Calculated properties

Q: What does MACE-MPA-0 (machine-learned potential) give for monoclinic cesium lithium iodide Cs2Li3I5 [C2/m, No. 12]?
A: The E_form is -1.48 eV atom⁻¹.

Task: estimate the HSE06 result for orthorhombic Mo-Co-Rh compound Mo2Co5Rh [Amm2, No. 38].
Answer: total magnetic moment per atom 0.81 μ_B/atom

Task: estimate the r2SCAN result for the (110) surface of Sc4ZrAg5 [P4/mmm] (4.7 Å film).
Answer: N(E) within ~0.2 eV of E_F 1.371 states/eV per atom

Q: What does r2SCAN give for the (0001) face of hexagonal Zr-Zn compound ZrZn3 [P63/mmc, No. 194] (8.6 Å film)?
A: The work function is 3.87 eV.

Task: estimate the r2SCAN result for the (100) face of orthorhombic gallium aluminum antimonide GaAlSb2 [Pmn21, No. 31] (13.0 Å film).
Answer: valence band maximum below the vacuum level 4.98 eV

Task: estimate the LDA result for a sheet of Ga2Te5 [Cmc21] (2 layers).
Answer: harmonic average of the effective mass of holes over crystal directions 0.393 m₀

Task: estimate the PBEsol result for tetragonal Ni-In compound Ni3In [I4/mmm, No. 139] (remark: without LO-TO splitting).
Answer: maximum zone-center phonon frequency (no LO-TO splitting) 261 cm-1

Q: What does r2SCAN give for the neutral Zr vacancy in tetragonal zirconium cobalt phosphide ZrCo4P2 [P42/mnm, No. 136] (28-atom cell, from the pure elements) (remark: doubtful: it includes the strain energy of another functional's geometry)?
A: The energy of formation is 3.78 eV.

Task: estimate the HSE06 result for Ni2Se3 [R-3c] (remark: doubtful: it includes the strain energy of another functional's geometry).
Answer: E_form -0.26 eV atom⁻¹

Task: estimate the PBEsol result for the (11-20) face of trigonal zirconium gallium nitride Zr10Ga6N [P-31m, No. 162] (8.1 Å film).
Answer: calculated VBM–CBM gap 0.00 eV

Task: estimate the r2SCAN result for the (10-11) face of rhombohedral potassium trifluorostannate(II) [R-3, No. 148] (5.3 Å film).
Answer: calculated minimum vertical band gap 4.331 eV

Q: What does SOGGA give for the neutral Se vacancy in tetragonal NpAsSe [P4/nmm, No. 129] (24-atom cell, from the pure elements) (remark: doubtful: it includes the strain energy of another functional's geometry)?
A: The energy of formation is 3.87 eV.

Q: What does PBEsol give for a substitutional Ga impurity at the Al site in orthorhombic Ni-Al compound Ni5Al [Cmmm, No. 65] (1 in 6)?
A: The lattice constant a is 3.525 Å, the unit-cell edge length b is 10.46 Å, the lattice constant c is 3.487 Å, the average distance from the impurity site to the 12 nearest atoms is 2.487 Å and the ΔV_atom/V_atom is 0.096 %.

Q: What does r2SCAN give for Au6In2Bi3Sb [Pm]?
A: The atomic volume is 24.3 Å^3/atom.

Q: What does HISS give for a neutral Sr vacancy in Cs2Sr2PAs [P4mm] (24-atom cell)?
A: The calculated max. energy gap near E_F is 1.134 eV, the calculated E_LUMO − E_HOMO is 0.000 eV, the total spin magnetic moment of the cell is 2 μB and the largest local magnetic moment (spin contribution) is 0.387 μB.

Q: What does r2SCAN give for the (001) surface of Ti2NiAs [P21/m] (13.1 Å film)?
A: The mean distance to the closest neighbouring atom is 2.420 Å, the film thickness t from the outermost nuclear positions is 11.27 Å and the minimum distance between any two atoms is 2.342 Å.

Q: What does HSE06 give for the (0001) face of hexagonal triiron silicide [P63/mmc, No. 194] (8.1 Å film) (remark: doubtful)?
A: The work function is 4.77 eV.

Q: What does HSE06 give for the (110) face of tetragonal Hf-Zr-Mo-Zn compound HfZrMoZn [P4mm, No. 99] (9.5 Å film)?
A: The work function is 4.36 eV.

Q: What does PBEsol+D3(BJ) give for cubic silver tetracyanoborate [P-43m, No. 215] (remark: doubtful)?
A: The harmonic average of the effective mass of holes over crystal directions is 5.194 m₀.

Task: estimate the PET-MAD-S 1.6 (machine-learned potential) result for the (010) surface of Ba2ThCu2S5 [C2/m] (4.1 Å film).
Answer: surface energy σ 0.65 J/m2

Q: What does r2SCAN give for orthorhombic BaPd2AsBi [Fmmm, No. 69]?
A: The N(E) within ~0.4 eV of E_F is 0.422 states/eV per atom.

Q: What does vdW-DF3-opt1 give for the (100) face of orthorhombic La-Co-Al compound LaCoAl [Pbcm, No. 57] (11.1 Å film)?
A: The work function is 2.52 eV.

Task: estimate the PBEsol result for the (11-20) face of rhombohedral Cs-Rb-Hg-Bi compound Cs2Rb2HgBi2 [R-3m, No. 166] (15.9 Å film).
Answer: surface energy σ 0.20 J/m2

Q: What does rev-vdW-DF2 give for neutral Si on the C site (next to 3 Si and 1 Sn) in trigonal SnSi4C3Ge2 [P3m1, No. 156] (30-atom cell, from the pure elements) (remark: doubtful: it includes the strain energy of another functional's geometry)?
A: The energy of formation is -0.94 eV.